Simulation summary

Within HSE06+D3, In$_{2}$TiF$_{6}$ (#164) is found to have a highest Γ-point phonon frequency without LO–TO splitting (HSE06) of 629 cm^-1.